Simulation summary

## Pt2Ni [I41/amd], (001) facet, 22.8 Å film
r2SCAN+rVV10 results
γ_surf: 2.79 J/m2

## Mn3B2 [P4/mbm], (101) facet, 7.7 Å film
DFT (PBEsol) results
γ_surf: 3.51 J/m2

## Zr6C5O [C2/m], (010) facet, 14.8 Å film
DFT (PBEsol) results
γ_surf: 3.96 J/m2

## BaCuBi [I41md], (110) facet, 6.6 Å film
r2SCAN meta-GGA results
γ_surf: 0.51 J/m2

## CaVB4 [P6/mmm], (11-20) facet, 6.1 Å film
HSE06 hybrid DFT results
remark: doubtful: it includes the strain energy of another functional's geometry
γ_surf: 2.29 J/m2

## CaPdZnGa [R3m], (11-20) surface, 8.7 Å film
r2SCAN meta-GGA results
γ_surf: 1.05 J/m2

## GaAlBAs3 [Imm2], (010) facet, 11.3 Å film
r2SCAN meta-GGA results
γ_surf: 0.74 J/m2

## InScO3 [R3m], (11-20) facet, 6.8 Å film
r2SCAN meta-GGA results
γ_surf: 1.07 J/m2

## Au2Al [Pnma], (001) facet, 8.9 Å film
HSE06 hybrid DFT results
remark: doubtful: it includes the strain energy of another functional's geometry
γ_surf: 1.19 J/m2

## La2Ni2Ga [P4/mbm], (100) facet, 7.2 Å film
mBEEF results
remark: doubtful: it includes the strain energy of another functional's geometry
γ_surf: 1.03 J/m2

## Hf2TaMoSi2 [Pmn21], (100) facet, 7.0 Å film
HSE06 hybrid DFT results
remark: doubtful: it includes the strain energy of another functional's geometry
γ_surf: 2.91 J/m2

## NiAlS2 [I-42d], (110) facet, 7.3 Å film
DFT (PBEsol) results
γ_surf: 0.56 J/m2

## La2PAs [P4/mmm], (110) facet, 12.1 Å film
PET-OMat-S (machine-learned potential) results
γ_surf: 0.57 J/m2

## HgZnS2 [Pna21], (010) facet, 15.9 Å film
HSE06 hybrid DFT results
γ_surf: 0.28 J/m2

## Y3Si [Pnma], (010) facet, 4.5 Å film
DFT-LDA results
remark: doubtful: it includes the strain energy of another functional's geometry
γ_surf: 1.36 J/m2

## BaPt4Si4 [I4/m], (100) facet, 4.2 Å film
r2SCAN+SOC results
remark: doubtful: it includes the strain energy of another functional's geometry
γ_surf: 1.18 J/m2

## Ca3Cu2O5 [Immm], (010) facet, 7.6 Å film
SevenNet-0 (machine-learned potential) results
γ_surf: 1.02 J/m2

## uranium arsenide (UAs) [Pm-3m], (110) facet, 12.2 Å film
DFT-LDA results
remark: doubtful: it includes the strain energy of another functional's geometry
γ_surf: 1.26 J/m2

## TiMo3 [Immm], (010) facet, 6.6 Å film
PET-OMAD-S (machine-learned potential) results
γ_surf: 2.81 J/m2

## CuIn3 [P21/m], (110) facet, 3.5 Å film
PET-OMAD-S (machine-learned potential) results
remark: doubtful
γ_surf: 0.70 J/m2

## Co2Ge [Pnma], (100) surface, 7.4 Å film
r2SCAN meta-GGA results
γ_surf: 1.42 J/m2

## Co7Pt3 [C2/m], (100) facet, 12.8 Å film
MEAM (force field) results
γ_surf: 2.49 J/m2

## ZrPd2Zn2 [P4/mbm], (100) facet, 11.0 Å film
r2SCAN meta-GGA results
γ_surf: 1.72 J/m2

## IrAu2Zn5 [I4/mmm], (100) facet, 4.0 Å film
r2SCAN meta-GGA results
remark: doubtful: the cells may differ in a second way, such as a distortion that only some of them made, so their differences needn't come from the stated change
γ_surf: 1.00 J/m2

## SrMgZn2Ge2 [P-3m1], (11-20) surface, 4.3 Å film
DFT-LDA results
remark: doubtful: it includes the strain energy of another functional's geometry
γ_surf: 0.98 J/m2

## Fe2Ni5 [R-3m], (11-20) surface, 3.7 Å film
EAM (force field) results
γ_surf: 1.99 J/m2

## HfZr2Ga2 [P4/mbm], (100) facet, 10.8 Å film
DFT (PBEsol) results
γ_surf: 2.26 J/m2

## NbRu5Al4 [P4/mmm], (110) facet, 8.6 Å film
SG4 results
remark: doubtful: it includes the strain energy of another functional's geometry
γ_surf: 2.61 J/m2

## ScZrRuIr [F-43m], (110) surface, 11.4 Å film
HSE06 hybrid DFT results
remark: doubtful: it includes the strain energy of another functional's geometry
γ_surf: 2.37 J/m2

## potassium permanganate (KMnO4) [Pnma], (001) facet, 7.4 Å film
HISS results
remark: doubtful: it includes the strain energy of another functional's geometry
γ_surf: 0.11 J/m2

## zircon scandium vanadate, (110) facet, 4.8 Å film
DFT (PBEsol) results
γ_surf: 0.75 J/m2

## alpha-lithium magnesium nitride [F-43m], (110) facet, 5.3 Å film
r2SCAN meta-GGA results
γ_surf: 1.55 J/m2